RPBE on r2SCAN geometries gives La diffusing by the vacancy mechanism in NbAl3 (niobium trialuminide) (I4/mmm) (Al-site substitutional–vacancy pair, vacancy also on the Al site) (remark: not checked against measurements) a solute-vacancy binding energy (positive if they attract) of 1.13 eV.
HSE06 on r2SCAN geometries predicts that a Zn atom (neighbours O at 1.94, 2.02 and 2.03 Å; H at 1.64 Å; nearest metal Zn at 2.62 Å; 1.64 Å from the defect) at an O vacancy with one H 3.9 Å away (charge -1; as H on metal; the missing O was bonded to 1 In and 3 Zn; the metals nearest to the vacant site are In at 1.7 Å, Zn at 1.8 Å, In at 2.4 Å, In at 2.5 Å and Zn at 3.2 Å) in amorphous In-Zn oxide (In:Zn = 1:2) (remark: such values missed their lab check; a learned potential made the glass; it may ionize in a larger cell; metals trap two of the electrons, and in HSE06 such forms are almost never as stable as charge +1; includes a lasting rearrangement of the glass) has a quadrupole coupling C_Q of ⁶⁷Zn of -17.6 MHz and a field-gradient asymmetry η of 0.85.
RPBE at r2SCAN's lattice gives a complex of a C-on-O substitution and a Ta-on-Hf substitution (C_O–Ta_Hf) in ferroelectric orthorhombic hafnium dioxide (net charge -3, oxygen site of coordination number 4, defect symmetry C1) a bond length C-Ta (at the defect) of 1.978 Å.
RPBE + harmonic transition-state theory on rescaled rev-vdW-DF2 geometries and vibrations gives inward diffusion of F at the Al/Co-terminated CoAl(110) surface (the most weakly bound atom of an adsorbed layer of 4.4 F atoms/nm² (3 per cell), with the others left on the surface, from its most stable site on the surface to that up to 2.15 Å deep) (remark: not checked against measurements) a log10 of the rate constant in s⁻¹ (200 °C) of -36.0, a log10 of the rate constant in s⁻¹ (300 °C) of -27.6 and a log10 of the rate constant in s⁻¹ (400 °C) of -21.6.